Computed values

Q: What does r2SCAN give for Rb2TlErF6 (P21/c)?
A: The electron effective mass along the b axis is 1.4 m_e, the electron m* at 4° relative to the c axis is 1.6 m_e and the electron effective mass at 4° from the normal to the bc plane is 1.7 m_e.

Q: What does r2SCAN+U give for MgTi3O6 (R-3)?
A: The electron effective mass in the ab plane is 8.0 m_e and the c-axis electron effective mass is 2.5 m_e.

Task: estimate the r2SCAN+rVV10 result for Bi4MgTe7 (P-3m1).
Answer: electron effective mass in the ab plane 0.18 m_e and c-axis electron effective mass 2.7 m_e

Task: estimate the r2SCAN result for Ca2N2S (C2/c).
Answer: electron effective mass along the b axis 0.79 m_e, me* at 7° from a 1.4 m_e and effective mass of electrons at an angle of 7° to the normal of the ab plane 3.2 m_e